BiHgO2Cl [C2/m] / r²SCAN+D4 / average volume per atom 21.5 Å3/atom
Co2TaGa [Fm-3m] / r2SCAN / average vacancy-set energy 1.70 eV
Mg2WPt9 [P4/mmm], (111) surface / r2SCAN / vacuum work function 4.88 eV
ErMgNi [P-62m] / r2SCAN / volumetric mass density 7.17 g/cc / formation energy with respect to competing phases 54 meV atom⁻¹ / electronic DOS g(E_F) 0.82 per eV per atom
Hf6ReZn5 [Cmmm], (021) surface / PBEsol / specific surface energy 2.12 J m-2
AuGe7V16O48 [P1] / r²SCAN+U (remark: the magnetic order is undecided) / largest atom-resolved magnetic moment 0.87 Bohr magnetons / J_s 0.24 T / energy of the lowest non-ferromagnetic order relative to the ferromagnetic state 0.0 meV per magnetic atom
ZrPt3 [P63/mmc] / r2SCAN / E_f -1.11 eV/atom
V3P [P42/n] / r2SCAN / average volume per atom 12.7 Å3/atom
ZnSn5(PO4)6 [R3] / r2SCAN / average volume per atom 13.3 Å3/atom
Na2SrMg(PO4)2 [C2/c] / r2SCAN / E_f -2.81 eV/atom
Ca7Sc2O10 [P-1] / HSE06 / theoretical bandgap energy 5.42 eV
Sc4NbC4 [C2/m] / r2SCAN / E_f -0.67 eV/atom
W3Ni4Pt2 [P21/m] / r2SCAN / E_f -0.11 eV/atom
ordered Zr0.75Ti0.25C [C2/m] / r2SCAN / shear elastic modulus 170 GPa / Young's modulus E 411 GPa
hexagonal Mn3Sn [P63/mmc], (10-10) surface / r2SCAN / specific surface energy 1.04 J m-2
Sc6V24C25 [Cm] / r2SCAN / magnetization M 0.00 μB per atom
CoVO4 [Pnma] / r²SCAN+U / E_f(V_O) at the surface -0.72 eV
Ca2Th3Ge3 [P63/mcm], (10-10) surface / PBEsol / specific surface energy 1.10 J m-2
hafnium nickel tin half-Heusler / HSE06 / theoretical bandgap energy 0.47 eV; vs measured: band gap = 0.22 eV (half-Heusler, approximate, undoped)
Ni9ZnGa8 [P-31m] / r2SCAN / E_f -0.36 eV/atom
KNa3Ba4B24Se4 [C2] / r2SCAN / theoretical bandgap energy 0.58 eV
Li2Te2O5 [P21/c] / r2SCAN / shear elastic modulus 21 GPa / Young's modulus E 50 GPa
Gd3TiO6 [Ia-3] / r2SCAN / compression modulus 146 GPa
PdAu [I41/amd] / r2SCAN / magnetization M 0.00 μB per atom